Simulation summary

Q: What does LAK on r2SCAN geometries give for an O atom (bonded to 2 In and 2 Ga; 3.32 Å from the defect) at interstitial H (charge +1; as a hydroxyl; nearest metals Ga at 2.6 Å, In at 2.7 Å, In at 2.7 Å, Zn at 3.2 Å and Ga at 3.2 Å) in amorphous oxide with a metal composition of In:Ga:Zn = 2:3:1 (remark: such values missed their lab check; a learned potential made the glass; includes a lasting rearrangement of the glass)?
A: The quadrupole coupling C_Q of ¹⁷O is 2.87 MHz.

Task: estimate the PBEsol ΔSCF on r2SCAN+rVV10 geometries result for a C atom (bonded to 3 H and C; one of 3 alike) of intact adsorbed tBuNH2 on amorphous Al2O3 with 7.2 OH groups/nm² (coverage 0.90 × 10¹⁴ cm⁻²) (remark: not checked against measurements; one small patch, and a learned potential made the glass; the surface is metastable, as it has a lower form).
Answer: core-level C 1s binding-energy shift (relative to C bonded to 3 H and C in gaseous tBuNH2) 0.14 eV

Task: estimate the CCSD(T) with measured sublimation enthalpies result for the reaction WO2Cl2(g) + H2O(g) → W(s) + 3/2 O2(g) + 2 HCl(g).
Answer: reaction enthalpy at 298 K 7.98 eV

Task: estimate the ωB97M-V/SMD//B3LYP-D4 result for the hydrolysis of the Si-Si bond in Si(OH)3-SiF3 (a cluster model of silicon) in aqueous solution (microsolvated by 3 additional waters, in pure water, associative channel) (remark: this method missed its lab check).
Answer: gas-phase electronic part of the Gibbs energy barrier at 25 °C 47.9 kJ/mol, continuum solvation part of the Gibbs energy barrier at 25 °C -42.1 kJ/mol, zero-point part of the Gibbs energy barrier at 25 °C 1.9 kJ/mol, thermal enthalpy part of the Gibbs energy barrier at 25 °C 0.0 kJ/mol and entropic (-TΔS) part of the Gibbs energy barrier at 25 °C 42.8 kJ/mol